| Formula | Space group | System | Method | Remark | Result | experiment |
|---|---|---|---|---|---|---|
| NbLuO$_4$ | P$\bar{4}$m2, no. 115 | - | DFT (PBEsol) | - | hole mass (harmonic mean over directions) 1.481 m_e | - |
| PbHfSr$_2$O$_6$ | I4/m, no. 87 | - | DFT (PBEsol) | doubtful | hole mass (harmonic mean over directions) 1.473 m_e | - |
| Re2O4Cl5 | P1 | - | r2SCAN+rVV10 | doubtful | hole mass (harmonic mean over directions) 5.484 m_e | - |
| Ti$_2$ZrPb$_3$O$_9$ | P4mm, no. 99 | +2% uniaxial strain along [110] | DFT (PBE) | - | hole mass (harmonic mean over directions) 0.599 m_e; energy relative to the unstrained cell 2.298 meV/atom; uniaxial stress, positive in tension 2.322 GPa | - |
| SnAl$_2$Cd$_3$O$_8$ | Cm, no. 8 | - | r2SCAN+D3(BJ) | doubtful | hole mass (harmonic mean over directions) 4.218 m_e | - |
| ScLuSi$_2$O$_7$ | C2, no. 5 | +3.6% shear strain between [010] and [001] | r2SCAN meta-GGA | doubtful | hole mass (harmonic mean over directions) 2.988 m_e | - |
| HfSiO$_4$ | I4$_1$md, no. 109 | at 15 GPa | DFT (PBE) | - | hole mass (harmonic mean over directions) 1.661 m_e | - |
| 24R-SiC | - | +3% biaxial strain in the (0001) plane | DFT (PBEsol) | - | hole mass (harmonic mean over directions) 0.513 m_e; energy relative to the unstrained cell 32.18 meV/atom; mean in-plane stress, positive in tension 15.72 GPa | unstrained SiC (phase not stated): hole mass 1 m_e (mean value) |
| Al$_2$LuLaO$_6$ | R32, no. 155 | +2.4% biaxial strain in the (0001) plane | rSCAN | - | hole mass (harmonic mean over directions) 0.946 m_e | - |
| PbSe | - | sheet, -1.2% biaxial strain in its plane | DFT (PBEsol) | - | hole mass (harmonic mean over directions) 0.104 m_e; energy relative to the unstrained cell 3.745 meV/atom; mean in-plane stress, positive in tension -1.097 N/m | - |
| FeBi$_2$ScO$_6$ | R3, no. 146 | - | RPBE | - | hole mass (harmonic mean over directions) 4.164 m_e; largest spin moment on one atom 4.022 μB | - |
| ZrHf$_3$O$_8$ | Pmm2, no. 25 | - | DFT (PBE) | doubtful | hole mass (harmonic mean over directions) 1.264 m_e | - |
| theta-Al$_2$O$_3$ | C2/m, no. 12 | +1.5% uniaxial strain along [010] | DFT (PBE) | doubtful | hole mass (harmonic mean over directions) 4.746 m_e | - |
| ZrS$_2$ | Pca2$_1$, no. 29 | +0.75% uniaxial strain along [100] | GFN1-xTB (tight binding) | - | hole mass (harmonic mean over directions) 0.786 m_e; energy relative to the unstrained cell 0.317 meV/atom; uniaxial stress, positive in tension 0.669 GPa | - |
| Sr3Ti2SnO9 | P4/mmm | +1.2% uniaxial strain along [100] | DFT (PBE) | doubtful | hole mass (harmonic mean over directions) 1.201 m_e | - |
| Bi$_2$Te$_2$Se | - | two-dimensional structure, +2% biaxial strain in its plane | WC | - | hole mass (harmonic mean over directions) 0.550 m_e | - |
| BaSrZr2O6 | Pmm2 | - | r2SCAN meta-GGA | doubtful | hole mass (harmonic mean over directions) 1.315 m_e | - |
| Sn$_2$CaPbO$_6$ | P4/mmm, no. 123 | - | r2SCAN meta-GGA | doubtful | hole mass (harmonic mean over directions) 1.712 m_e | - |
| GeSi$_2$N$_4$ | Cc, no. 9 | - | GFN1-xTB (tight binding) | doubtful | hole mass (harmonic mean over directions) 2.760 m_e | - |
| TiSiC$_2$ | P6$_3$mc, no. 186 | - | SCAN | doubtful | hole mass (harmonic mean over directions) 1.540 m_e | - |
| quartz (SiO$_2$) | P3$_1$21, no. 152 | -1.5% biaxial strain in the (0001) plane | vdW-DF-cx | doubtful | hole mass (harmonic mean over directions) 4.015 m_e | - |
| ZrIn$_2$PbO$_6$ | R32, no. 155 | - | DFT (PBE) | - | hole mass (harmonic mean over directions) 2.117 m_e | - |
| PbZnS$_2$ | Pmmn, no. 59 | - | DFT (PBEsol) | - | hole mass (harmonic mean over directions) 0.298 m_e | - |
| CrLiCsO$_4$ | F$\bar{4}$3m, no. 216 | - | r2SCAN meta-GGA | doubtful | hole mass (harmonic mean over directions) 2.759 m_e | - |
| Zr$_3$HfO$_8$ | P$\bar{4}$m2, no. 115 | - | DFT (PBE) | doubtful | hole mass (harmonic mean over directions) 1.602 m_e | - |
| MgZn2S3 | Cc | +3.6% shear strain between [001] and [010] | DFT (PBEsol) | - | hole mass (harmonic mean over directions) 0.452 m_e | - |
| Al$_2$YLaO$_6$ | R32, no. 155 | +2% biaxial strain in the (0001) plane | DFT (PBEsol) | - | hole mass (harmonic mean over directions) 0.958 m_e | - |
| SnZr$_2$HfO$_8$ | Amm2, no. 38 | - | DFT-LDA | - | hole mass (harmonic mean over directions) 1.512 m_e | - |
| zinc-blende AlN | - | +2% biaxial strain in the (111) plane | DFT (PBE) | - | hole mass (harmonic mean over directions) 0.631 m_e; energy relative to the unstrained cell 12.10 meV/atom; mean in-plane stress, positive in tension 8.832 GPa | - |
| SnTiPb$_2$O$_6$ | P4/mmm, no. 123 | - | DFT (PBEsol) | - | hole mass (harmonic mean over directions) 0.501 m_e | - |
| InBiSb4Se6Te3 | - | sheet, +1.2% biaxial strain in its plane | DFT (PBEsol) | - | hole mass (harmonic mean over directions) 0.566 m_e; energy relative to the unstrained cell 2.014 meV/atom; mean in-plane stress, positive in tension 0.935 N/m | - |
| Sn$_2$S$_3$Se | Imm2, no. 44 | +1.2% uniaxial strain along [100] | r2SCAN meta-GGA | doubtful | hole mass (harmonic mean over directions) 0.756 m_e | - |